{"formula": "parallel-plate capacitor of wurtzite-type Al₀.₆₇Sc₀.₃₃N(0001) with both Pt(111) plates grounded", "case": "8 cation planes thick, ordered alloy with zigzag chains of the rarer cation, fcc Pt strained to fit the film, single domain, with 1/3 O added for each outermost cation at its top interface, polarized toward the top interface", "xc": "LDA on r2SCAN+rVV10 geometries", "remark": "not checked against measurements; an interface reacted", "shift of the top interface's electron barrier from the stoichiometric interface's [eV]": -1.16}
{"formula": "polar o-phase (Pca21) Hf₀.₅Zr₀.₅O₂ (111) layer between two grounded Pt (111) contacts", "case": "6 cation planes thick, ordered alloy, fcc Pt strained to fit the film, abrupt single-domain model, polarization counted from cubic fluorite, with Ta in place of all the outermost cations and 1/2 O added for each outermost cation at its top interface, polarized toward the top interface", "xc": "r2SCAN+rVV10", "remark": "not checked against measurements; an electrode reconstructed; an electrode reconstructed in the reference capacitor", "shift of the top interface's electron barrier from the stoichiometric interface's [eV]": -0.42}
{"formula": "short-circuited TiN(111)/ZrO₂(001)/TiN(111) capacitor with a polar Pca2_1 film and Ti-terminated electrodes", "case": "8 cation planes thick, rock-salt TiN strained to fit the film, abrupt single-domain model, polarization counted from cubic fluorite, with 1/2 H added for each outermost cation at its top interface, polarized away from the top interface", "xc": "LDA on r2SCAN+rVV10 geometries", "remark": "not checked against measurements; a band edge is near the Fermi level in r2SCAN+rVV10, so carriers may spill into the film; electrons in the film probably pin an interface's barrier; a band edge is near the Fermi level in r2SCAN+rVV10, so carriers may spill into the film in the reference capacitor; electrons in the film probably pin an interface's barrier in the reference capacitor", "shift of the top interface's electron barrier from the stoichiometric interface's [eV]": -0.09}
{"formula": "a shorted capacitor of wurtzite Al0.67Sc0.33N (0001) between Mo(110) electrodes", "case": "8 cation planes thick, ordered alloy with zigzag chains of the rarer cation, bcc Mo strained to fit the film, abrupt single-domain model, with 1/3 N removed and 1/3 O added for each outermost cation at its top interface, polarized away from the top interface", "xc": "PBEsol on r2SCAN+rVV10 geometries", "remark": "not checked against measurements", "shift of the top interface's electron barrier from the stoichiometric interface's [eV]": 0.00}
{"formula": "short-circuited W(110)/Hf₀.₅Zr₀.₅O₂(001)/W(110) capacitor with a polar Pca2_1 film", "case": "8 cation planes thick, ordered alloy, bcc W strained to fit the film, abrupt single-domain model, polarization counted from cubic fluorite, with W in place of all the outermost cations and 1 O added for each outermost cation at its top interface, polarized away from the top interface", "xc": "TASK on r2SCAN+rVV10 geometries", "remark": "not checked against measurements; the film became distorted at an interface", "shift of the top interface's electron barrier from the stoichiometric interface's [eV]": 1.04}
{"formula": "short-circuited TiN(111)/Hf₀.₅Zr₀.₅O₂(001)/TiN(111) capacitor with a polar Pca2_1 film and Ti-terminated electrodes", "case": "8 cation planes thick, ordered alloy, rock-salt TiN strained to fit the film, abrupt single-domain model, polarization counted from cubic fluorite, with 1/2 O removed and 1/2 N added for each outermost cation at its top interface, polarized away from the top interface", "xc": "r2SCAN+rVV10", "remark": "not checked against measurements; the film became distorted at an interface; the reference film became distorted at an interface", "shift of the top interface's electron barrier from the stoichiometric interface's [eV]": 0.19}
{"formula": "short-circuited Ru(0001)/ZrO₂(111)/Ru(0001) capacitor with a polar Pca2_1 film", "case": "6 cation planes thick, hcp Ru strained to fit the film, abrupt single-domain model, polarization counted from cubic fluorite, with 1 O added for each outermost cation at its top interface, polarized toward the top interface", "xc": "r2SCAN+rVV10", "remark": "not checked against measurements", "shift of the top interface's electron barrier from the stoichiometric interface's [eV]": 0.30}
{"formula": "polar o-phase (Pca21) Hf₀.₅Zr₀.₅O₂ (111) layer between two grounded Ir (111) contacts", "case": "6 cation planes thick, ordered alloy, fcc Ir strained to fit the film, abrupt single-domain model, polarization counted from cubic fluorite, with 1 O added for each outermost cation at its top interface, polarized toward the top interface", "xc": "PBEsol on r2SCAN+rVV10 geometries", "remark": "not checked against measurements", "shift of the top interface's electron barrier from the stoichiometric interface's [eV]": 0.75}
{"formula": "short-circuited TiN(111)/HfO₂(001)/TiN(111) capacitor with a polar Pca2_1 film and Ti-terminated electrodes", "case": "8 cation planes thick, rock-salt TiN strained to fit the film, abrupt single-domain model, polarization counted from cubic fluorite, with 1/2 O added for each outermost cation at its top interface, polarized away from the top interface", "xc": "PBEsol on r2SCAN+rVV10 geometries", "remark": "not checked against measurements", "shift of the top interface's electron barrier from the stoichiometric interface's [eV]": -0.14}
{"formula": "a shorted capacitor of polar (Pca21) Hf0.5Zr0.5O2 (001) between RuAl(110) electrodes", "case": "8 cation planes thick, ordered alloy, CsCl-type RuAl strained to fit the film, abrupt single-domain model, polarization counted from cubic fluorite, with 1/2 H added for each outermost cation at its top interface, polarized toward the top interface", "xc": "RPBE on r2SCAN+rVV10 geometries", "remark": "not checked against measurements", "shift of the top interface's electron barrier from the stoichiometric interface's [eV]": 0.22}